Calculated properties

## oxidative reaction between the HO2⁻ ion and the Si–H bond of Si(SiH3)2F–H (a molecular model of silicon) in aqueous medium, reactants plus 3 explicit H2O, etchant conc. 1 M, multistep oxidative route
ωB97M-V/SMD//B3LYP-D4 results
remark: this method missed its lab check; probably too high, as this functional overestimates saddles with a long O-O bond
Gibbs free energy barrier at 25 °C (largest rise from the reactants or any preceding minimum): 68.7 kJ/mol
base-10 logarithm of the per-bond Eyring rate in s⁻¹ at 25 °C and an etchant concentration of 1 mol L⁻¹: 0.8
log_10 of the second-order transition-state theory rate constant per bond in M⁻¹ s⁻¹ (25 °C, dilute limit): 5.9

## aqueous cleavage of the Si-F bond of Si(OSiH3)2(OH)-F (a cluster model of fluorinated SiO2) by OH⁻, 3 extra explicit H2O, [etchant] = 1 M, associative alternative to the lowest pathway found
DLPNO-CCSD(T)/CBS//B3LYP-D4 plus ωB97M-V/SMD solvation results
remark: this method missed its lab check
Gibbs free energy barrier at 25 °C (largest rise from the reactants or any preceding minimum): 76.5 kJ/mol

## silicon–fluorine bond cleavage in SiF3-F by H3PO4 under aqueous conditions, 3 extra explicit H2O, [etchant] = 1 M, associative alternative to the lowest pathway found
ωB97M-V/C-PCM//B3LYP-D4 results
remark: this method missed its lab check
Gibbs free energy barrier at 25 °C (largest rise from the reactants or any preceding minimum): 69.1 kJ/mol

## the aqueous cleavage of the Si-O bond of SiF3-OB(OH)2 (a cluster model of borosilicate glass) by F⁻, 3 further explicit waters, etchant at 1 mol/L, associative path
ωB97M-V/SMD//B3LYP-D4 results
remark: this method missed its lab check
Gibbs free energy barrier at 25 °C (largest rise from the reactants or any preceding minimum): 38.0 kJ/mol
base-10 logarithm of the per-bond Eyring rate in s⁻¹ at 25 °C and an etchant concentration of 1 mol L⁻¹: 6.1

## the aqueous cleavage of the Si-N bond of Si(SiH3)(NH2)2-NHSiH3 (a cluster model of silicon-rich nitride) by water, 3 further explicit waters, in pure water, associative path
r2SCAN-D4/SMD//B3LYP-D4 results
remark: this method missed its lab check; ωB97M-V's Si-N barriers are far below those from measured etch rates
Gibbs free energy barrier at 25 °C (largest rise from the reactants or any preceding minimum): 62.1 kJ/mol
log10(k_Eyring/s⁻¹) per bond at 25 °C in pure water: 1.9

## Si-N cleavage in SiH(NH2)2-NHSiH3 (cluster model of H-rich nitride or polysilazane, etchant: HF2⁻, solvent: water), 3 extra explicit H2O, [etchant] = 1 M, associative alternative to the lowest pathway found
ωB97M-V/C-PCM//B3LYP-D4 results
remark: this method missed its lab check; ωB97M-V's Si-N barriers are far below those from measured etch rates
Gibbs free energy barrier at 25 °C (largest rise from the reactants or any preceding minimum): 91.1 kJ/mol

## the aqueous cleavage of the Ti-O bond of Ti(OH)3-OTi(OH)3 (a cluster model of TiO2) by H2PO4⁻, 3 further explicit waters, etchant at 1 mol/L, a second alternative to the lowest path found, a path on which the metal first binds the new group
ωB97M-V/C-PCM//B3LYP-D4 results
remark: this method missed its lab check; the metal has fewer neighbors than in many solids, so may react far more easily than its film; the metal may hold too few waters; ωB97M-V's barriers on metals are below measured ones; forms with a further bridge, which can be much lower, were left out
Gibbs free energy barrier at 25 °C (largest rise from the reactants or any preceding minimum): 61.7 kJ/mol

## the aqueous cleavage of the Si-Si bond of Si(SiH3)(OH)F-SiH3 (a cluster model of silicon) by HF2⁻, 3 further explicit waters, etchant at 1 mol/L, associative path
LC-ωPBE-D3(BJ)/SMD//B3LYP-D4 results
remark: this method missed its lab check
Gibbs free energy barrier at 25 °C (largest rise from the reactants or any preceding minimum): 74.9 kJ/mol
base-10 logarithm of the per-bond Eyring rate in s⁻¹ at 25 °C and an etchant concentration of 1 mol L⁻¹: -0.3

## the aqueous cleavage of the Si-Si bond of Si(OH)3-SiH3 (a cluster model of silicon) by HF, 4 further explicit waters, etchant at 1 mol/L, associative path
ωB97M-V/SMD//B3LYP-D4 results
remark: this method missed its lab check
Gibbs free energy barrier at 25 °C (largest rise from the reactants or any preceding minimum): 66.0 kJ/mol
base-10 logarithm of the per-bond Eyring rate in s⁻¹ at 25 °C and an etchant concentration of 1 mol L⁻¹: 1.2
log_10 of the second-order transition-state theory rate constant per bond in M⁻¹ s⁻¹ (25 °C, dilute limit): 1.2

## aqueous-phase H2O2/HCl oxidation of the Si–Si bond in a Si(SiH3)2(OH)-SiH3 cluster representing silicon, 3 further explicit waters, etchant at 1 mol/L, its parts already together, an alternative to the lowest path found, one-step oxidation
LC-ωPBE-D3(BJ)/SMD//B3LYP-D4 results
remark: this method missed its lab check
Gibbs free energy barrier at 25 °C (largest rise from the reactants or any preceding minimum): 154.6 kJ/mol

## HF-mediated Si–O bond scission in the SiO2 model cluster Si(OSiH3)(OH)F-OSiH3 in water, 3 extra explicit H2O, [etchant] = 1 M, associative alternative to the lowest pathway found
LC-ωPBE-D3(BJ)/SMD//B3LYP-D4 results
remark: this method missed its lab check
Gibbs free energy barrier at 25 °C (largest rise from the reactants or any preceding minimum): 47.6 kJ/mol

## HF2⁻-mediated Ge–Si bond scission in the SiGe model cluster GeH(SiH3)F-SiH3 in water, 3 additional explicit H₂O, etchant at 1 mol L⁻¹, associative reaction path
PBE0-D3(BJ)/SMD//B3LYP-D4 results
remark: this method missed its lab check; rough, as its top isn't a saddle; ωB97M-V's barriers for Ge and SiGe are far above those from measured etch rates
Gibbs free energy barrier at 25 °C (largest rise from the reactants or any preceding minimum): 150.8 kJ/mol
base-10 logarithm of the per-bond Eyring rate in s⁻¹ at 25 °C and an etchant concentration of 1 mol L⁻¹: -13.6

## water-induced Si–Sn bond scission in aqueous Si(OH)3-SnH3 (a molecular model of SiGeSn), alt. to lowest path found, associative mechanism, pure H₂O, 3 additional explicit H₂O
r2SCAN-D4/SMD//B3LYP-D4 results
remark: this method missed its lab check
Gibbs free energy barrier at 25 °C (largest rise from the reactants or any preceding minimum): 54.3 kJ/mol

## water-induced Si–N bond scission in aqueous Si(OH)3-N(CH3)2 (a molecular model of SiCN), alt. to lowest path found, associative mechanism, pure H₂O, 3 additional explicit H₂O
ωB97M-V/SMD//B3LYP-D4 results
remark: this method missed its lab check; ωB97M-V's Si-N barriers are far below those from measured etch rates
Gibbs free energy barrier at 25 °C (largest rise from the reactants or any preceding minimum): 49.3 kJ/mol

## Si-H bond cleavage in SiH(SiH3)2-H (Si cluster model) by aqueous F⁻, 3 additional explicit H₂O, etchant at 1 mol L⁻¹, associative reaction path
ωB97M-V/C-PCM//B3LYP-D4 results
remark: this method missed its lab check
Gibbs free energy barrier at 25 °C (largest rise from the reactants or any preceding minimum): 114.9 kJ/mol
base-10 logarithm of the per-bond Eyring rate in s⁻¹ at 25 °C and an etchant concentration of 1 mol L⁻¹: -7.3

## water-induced Ge–Te bond scission in aqueous GeH2(OH)-TeGeH3 (a molecular model of GeTe), direct pathway with no adduct intermediate, in pure water, 3 extra water molecules treated explicitly
ωB97M-V/C-PCM//B3LYP-D4 results
remark: this method missed its lab check
Gibbs free energy barrier at 25 °C (largest rise from the reactants or any preceding minimum): 70.4 kJ/mol
log10(k_Eyring/s⁻¹) per bond at 25 °C in pure water: 0.5

## NH3-aided aqueous reaction of water with the SiGe model cluster SiH2(GeH3)-GeH3 that breaks the Si–Ge bond, 3 extra explicit H2O, [etchant] = 1 M, associative alternative to the lowest pathway found
ωB97M-V/SMD//B3LYP-D4 results
remark: this method missed its lab check; rough, as a constrained structure stands in for a saddle; ωB97M-V's barriers for Ge and SiGe are far above those from measured etch rates
Gibbs free energy barrier at 25 °C (largest rise from the reactants or any preceding minimum): 82.4 kJ/mol

## the aqueous cleavage of the Ga-Sb bond of GaCl2(H2O)-SbH2 (a cluster model of GaSb) by HBr, 3 further explicit waters, etchant at 1 mol/L, its parts already together, an alternative to the lowest path found, direct path with no adduct
ωB97M-V/SMD//B3LYP-D4 results
remark: this method missed its lab check; a structure keeps a stray imaginary mode; the vibrations don't confirm a saddle; the metal has fewer neighbors than in many solids, so may react far more easily than its film; the metal may hold too few waters; ωB97M-V's barriers on metals are below measured ones
Gibbs free energy barrier at 25 °C (largest rise from the reactants or any preceding minimum): 78.0 kJ/mol

## the aqueous cleavage of the Ti-O bond of Ti(OH)3-OSi(OH)3 (a cluster model of a silicate of Ti) by OH⁻, 3 further explicit waters, etchant at 1 mol/L, hydrolysis
ωB97M-V/C-PCM//B3LYP-D4 results
remark: this method missed its lab check; the vibrations don't confirm a saddle; the metal has fewer neighbors than in many solids, so may react far more easily than its film; the metal may hold too few waters; ωB97M-V's barriers on metals are below measured ones; forms with a further bridge, which can be much lower, were left out
Gibbs free energy barrier at 25 °C (largest rise from the reactants or any preceding minimum): 43.3 kJ/mol
base-10 logarithm of the per-bond Eyring rate in s⁻¹ at 25 °C and an etchant concentration of 1 mol L⁻¹: 5.2

## splitting of the silicon–nitrogen bond of Si(OH)2-NH in the Si(OH)2NH(SiH2NH) ring, a molecular model of silicon nitride, on reaction with HF2⁻ in water, 3 additional explicit H₂O, etchant at 1 mol L⁻¹, associative reaction path
ωB97M-V/C-PCM//B3LYP-D4 results
remark: this method missed its lab check; ωB97M-V's Si-N barriers are far below those from measured etch rates
Gibbs free energy barrier at 25 °C (largest rise from the reactants or any preceding minimum): 50.3 kJ/mol
base-10 logarithm of the per-bond Eyring rate in s⁻¹ at 25 °C and an etchant concentration of 1 mol L⁻¹: 4.0

## aqueous cleavage of the Si-N bond of Si(NH2)2(OH)-NHSiH3 (a cluster model of silicon nitride) by HO2⁻ (keeping its O-O bond), 3 additional explicit H₂O, etchant at 1 mol L⁻¹, associative reaction path
ωB97M-V/C-PCM//B3LYP-D4 results
remark: this method missed its lab check; ωB97M-V's Si-N barriers are far below those from measured etch rates
Gibbs free energy barrier at 25 °C (largest rise from the reactants or any preceding minimum): 59.1 kJ/mol
base-10 logarithm of the per-bond Eyring rate in s⁻¹ at 25 °C and an etchant concentration of 1 mol L⁻¹: 2.4

## wet-etch reaction in which aqueous HF2⁻ breaks the Si-Si bond of silicon modeled as a Si(SiH3)3-SiH3 cluster, 3 additional explicit H₂O, etchant at 1 mol L⁻¹, associative reaction path
LC-ωPBE-D3(BJ)/SMD//B3LYP-D4 results
remark: this method missed its lab check
Gibbs free energy barrier at 25 °C (largest rise from the reactants or any preceding minimum): 151.5 kJ/mol
base-10 logarithm of the per-bond Eyring rate in s⁻¹ at 25 °C and an etchant concentration of 1 mol L⁻¹: -13.8

## aqueous cleavage of the Si-N bond of Si(SiH3)(NH2)2-NHSiH3 (a cluster model of silicon-rich nitride) by water (helped by H3PO4), 3 extra explicit H2O, [etchant] = 1 M, associative alternative to the lowest pathway found
r2SCAN-D4/SMD//B3LYP-D4 results
remark: this method missed its lab check; ωB97M-V's Si-N barriers are far below those from measured etch rates
Gibbs free energy barrier at 25 °C (largest rise from the reactants or any preceding minimum): 61.5 kJ/mol

## aqueous cleavage of the Si-Si bond of SiH(OH)-SiH2 in the ring SiH(OH)(SiH2)4 (a cluster model of amorphous silicon) by HF2⁻, 3 additional explicit H₂O, etchant at 1 mol L⁻¹, associative reaction path
ωB97M-V/C-PCM//B3LYP-D4 results
remark: this method missed its lab check
Gibbs free energy barrier at 25 °C (largest rise from the reactants or any preceding minimum): 47.4 kJ/mol
base-10 logarithm of the per-bond Eyring rate in s⁻¹ at 25 °C and an etchant concentration of 1 mol L⁻¹: 4.5

## aqueous oxidation of the Si-B bond of SiH2(OH)-BH3⁻ (a cluster model of boron-doped silicon) by peracetic acid, single-step oxidation in 1 M etchant, 3 extra water molecules treated explicitly
PBE0-D3(BJ)/SMD//B3LYP-D4 results
remark: this method missed its lab check
Gibbs free energy barrier at 25 °C (largest rise from the reactants or any preceding minimum): 88.9 kJ/mol
base-10 logarithm of the per-bond Eyring rate in s⁻¹ at 25 °C and an etchant concentration of 1 mol L⁻¹: -2.8

## aqueous cleavage of the Si-As bond of SiH2(OH)-AsH2 (a cluster model of arsenic-doped silicon) by HF, 3 additional explicit H₂O, etchant at 1 mol L⁻¹, associative reaction path
r2SCAN-D4/SMD//B3LYP-D4 results
remark: this method missed its lab check
Gibbs free energy barrier at 25 °C (largest rise from the reactants or any preceding minimum): 48.3 kJ/mol
base-10 logarithm of the per-bond Eyring rate in s⁻¹ at 25 °C and an etchant concentration of 1 mol L⁻¹: 4.3

## Ge(OH)3-SiH3 + CH3C(O)OOH reaction in water (Ge-Si bond oxidation, cluster model of SiGe), reactants plus 3 explicit H2O, etchant conc. 1 M, multistep oxidative route
r2SCAN-D4/SMD//B3LYP-D4 results
remark: this method missed its lab check; ωB97M-V's barriers for Ge and SiGe are far above those from measured etch rates
Gibbs free energy barrier at 25 °C (largest rise from the reactants or any preceding minimum): 61.8 kJ/mol
base-10 logarithm of the per-bond Eyring rate in s⁻¹ at 25 °C and an etchant concentration of 1 mol L⁻¹: 2.0

## the aqueous cleavage of the Si-N bond of SiF3-NH2 (a cluster model of silicon nitride) by water (helped by H3PO4), 3 further explicit waters, etchant at 1 mol/L, associative path
r2SCAN-D4/SMD//B3LYP-D4 results
remark: this method missed its lab check; ωB97M-V's Si-N barriers are far below those from measured etch rates
ΔG‡(25 °C, largest rise from reactants or any earlier minimum, incl. off-path): 61.9 kJ/mol
base-10 logarithm of the per-bond Eyring rate in s⁻¹ at 25 °C and an etchant concentration of 1 mol L⁻¹: 1.9

## splitting of the silicon–nitrogen bond of Si(NH2)2-NH in the Si(NH2)2NH(SiH2NH) ring, a molecular model of silicon nitride, on reaction with HF2⁻ in water, 3 additional explicit H₂O, etchant at 1 mol L⁻¹, associative reaction path
r2SCAN-D4/SMD//B3LYP-D4 results
remark: this method missed its lab check; ωB97M-V's Si-N barriers are far below those from measured etch rates
Gibbs free energy barrier at 25 °C (largest rise from the reactants or any preceding minimum): 33.9 kJ/mol
base-10 logarithm of the per-bond Eyring rate in s⁻¹ at 25 °C and an etchant concentration of 1 mol L⁻¹: 6.8

## aqueous cleavage of the Si-Si bond of SiH(OSiH3)(SiH3)-SiH3 (a cluster model of silicon's native oxide) by F⁻, 3 additional explicit H₂O, etchant at 1 mol L⁻¹, associative reaction path
r2SCAN-D4/SMD//B3LYP-D4 results
remark: this method missed its lab check; B3LYP-D4 and ωB97M-V disagree, so the saddle may be misplaced
Gibbs free energy barrier at 25 °C (largest rise from the reactants or any preceding minimum): 69.0 kJ/mol
base-10 logarithm of the per-bond Eyring rate in s⁻¹ at 25 °C and an etchant concentration of 1 mol L⁻¹: 0.7

## the aqueous cleavage of the Si-O bond of Si(OSiH3)2(OCH3)-OSiH3 (a cluster model of SiO2) by water, 3 further explicit waters, in pure water, associative path
ωB97M-V/SMD//B3LYP-D4 results
remark: this method missed its lab check
Gibbs free energy barrier at 25 °C (largest rise from the reactants or any preceding minimum): 84.3 kJ/mol
log10(k_Eyring/s⁻¹) per bond at 25 °C in pure water: -2.0

## the aqueous cleavage of the Si-N bond of SiF3-N(SiH3)2 (a cluster model of silicon nitride) by water (helped by NH3), 3 further explicit waters, etchant at 1 mol/L, associative path
ωB97M-V/C-PCM//B3LYP-D4 results
remark: this method missed its lab check; ωB97M-V's Si-N barriers are far below those from measured etch rates
Gibbs free energy barrier at 25 °C (largest rise from the reactants or any preceding minimum): 56.2 kJ/mol
base-10 logarithm of the per-bond Eyring rate in s⁻¹ at 25 °C and an etchant concentration of 1 mol L⁻¹: 2.9